With HSEsol, we obtain for Ag1 Ru1 Sn1 Zn1 (F-43m, #216) a density of states within about 0.2 eV of the Fermi energy of 0.450 states/eV per atom and a mean Fermi velocity ⟨vF⟩ of 7.204 10⁵ m/s.

With r2SCAN+SOC, we obtain for Cu1 Pd3 W2 (Pmm2, #25) a density of states within about 0.2 eV of the Fermi energy of 0.535 states/eV per atom.

With MS-PBEl, we obtain for N1 Sn1 Ti2 (R-3m, #166) a density of states within about 0.2 eV of the Fermi energy of 0.742 states/eV per atom and a mean Fermi velocity ⟨vF⟩ of 3.734 10⁵ m/s.

Calculations on Zr2V3Al (R-3m) with HSE06 yield a density of states within about 0.2 eV of the Fermi energy of 1.261 states/eV per atom.

With PBEsol, we obtain for In2 Ir1 Mg4 Ni1 (P-6m2, #187) a density of states within about 0.2 eV of the Fermi energy of 0.541 states/eV per atom, a polycrystalline shear modulus in the Voigt-Reuss-Hill approximation of 30.51 GPa, an E_VRH of 81.46 GPa, a C11 of 147.2 GPa, a C12 of 94.80 GPa and a C13 of 37.98 GPa.

With r2SCAN, we obtain for MoFeCoPb (F-43m) (on the lattice of CrFeCoPb) a density of states within about 0.2 eV of the Fermi energy of 0.795 states/eV per atom, a mean Fermi velocity ⟨vF⟩ of 2.146 10⁵ m/s, an electron spin polarization in an energy window around EF of 80.07 % and a maximum spin magnetic moment on a single atom of 1.599 Bohr magnetons.

Calculations on As2 Ga1 In2 Sb1 (P3m1, #156) (+1.6% uniaxial strain along [0001], other dimensions held) with TM (remark: doubtful: the cell isn't fully relaxed) yield a density of states within about 0.2 eV of the Fermi energy of 0.059 states/eV per atom, an E_strained − E_unstrained of 2.181 meV atom⁻¹ and a stress along the uniaxial loading direction (positive for tension) of 1.647 GPa.

With HISS, we obtain for Ba4 Ge1 P1 (P4/mmm, #123) (+1.8% shear strain between [110] and [001]) a density of states within about 0.2 eV of the Fermi energy of 0.544 states/eV per atom, an E_strained − E_unstrained of 0.350 meV atom⁻¹ and a τ_shear of 0.155 GPa.

With SCAN+rVV10, we obtain for Ga1 Ir3 Lu2 (R-3m, #166) a density of states within about 0.2 eV of the Fermi energy of 0.572 states/eV per atom.

With LDA (VWN), we obtain for Ag5Cu (P-3m1) a density of states within about 0.2 eV of the Fermi energy of 0.276 states/eV per atom.

With r2SCAN, we obtain for Hf2 N2 Ti1 (R-3m, #166) (+1.12% shear strain between [0001] and [1-100]) (remark: doubtful: the average over energy may be far from the value at the Fermi level itself, and can even change the other way) a density of states within about 0.2 eV of the Fermi energy of 0.401 states/eV per atom.

Calculations on Bi3 Ga1 In2 (Cm, #8) with HSE12s+SOC yield a density of states within about 0.2 eV of the Fermi energy of 0.434 states/eV per atom.

With MS-B86bl, we obtain for Cu1 Mg1 Zr2 (P4mm, #99) a density of states within about 0.2 eV of the Fermi energy of 0.585 states/eV per atom and a mean Fermi velocity ⟨vF⟩ of 3.787 10⁵ m/s.

Calculations on Pd1 Pt1 Zn1 Zr1 (Imm2, #44) (on the lattice of ZrPtNiZn) with TPSS yield a density of states within about 0.2 eV of the Fermi energy of 0.577 states/eV per atom and a mean Fermi velocity ⟨vF⟩ of 4.692 10⁵ m/s.

Calculations on Au2 In1 Sb1 (R-3m, #166) (+2.4% uniaxial strain along [1-100]) with PBEsol yield a density of states within about 0.2 eV of the Fermi energy of 0.440 states/eV per atom, a mean Fermi velocity ⟨vF⟩ of 10.77 10⁵ m/s and a stress along the uniaxial loading direction (positive for tension) of -0.669 GPa.

Calculations on Ca2RhLiN (P4/mmm) (on the lattice of Ca2RhAgN) with r2SCAN yield a density of states within about 0.2 eV of the Fermi energy of 0.490 states/eV per atom, a Drude ħω_p (rms average over x, y and z) of 4.132 eV, an unscreened plasma energy in the basal plane of 2.622 eV, an unscreened plasma frequency along c of 6.120 eV, an orientation-averaged ρλ product of 15.04 10⁻¹⁶ Ω m² and a (ρλ)_ab of 33.30 10⁻¹⁶ Ω m².